Computed values

We ran r²SCAN on an O atom (bonded to 4 In; 2.91 Å from the defect) at an O vacancy holding one H (charge -1; as H on metal; the missing O was bonded to 4 In; nearest metals In at 2.1 Å, In at 2.2 Å, In at 2.3 Å, In at 2.4 Å and Ga at 2.7 Å) in amorphous In-Ga mixed oxide with a molar In-to-Ga ratio of 2:1 (remark: such values missed their lab check; a learned potential made the glass; it may ionize in a larger cell; metals trap two of the electrons, and in HSE06 such forms are almost never as stable as charge +1) and found that its ¹⁷O quadrupolar coupling constant C_Q is 3.48 MHz and its EFG asymmetry parameter η is 0.88. When [Sn(C2H9N2)(OH)(H2O)3]2+ in water (roughly square pyramidal, singlet, ligand bound by 1 amine N, protonated at amine N; ligand, in any protonation state: ethylenediamine) is calculated with B3LYP-D4/C-PCM with no outer waters, the highest harmonic frequency is 3839 cm⁻¹. We ran optB88-vdW//rev-vdW-DF2 on SiHI2 adsorbed on Si-terminated PtSi(011) (axes b < a < c) precovered with 6.3 Cl per nm² (1.58 nm² cell) (remark: the same calculation in rev-vdW-DF2 missed its lab check on clean surfaces) and found that its formation energy relative to HI(g), SiH4(g) and H2(g) is -1.46 eV and its E_ads − E_ads(clean surface), positive if weaker is 1.26 eV. When Li in an interstitial position (Li_{i}) in TaN (P-62m) is calculated with RPBE on r2SCAN geometries (remark: not checked against measurements; may not be converged with the cell's size), the solution energy of Li relative to bulk Li is 4.75 eV.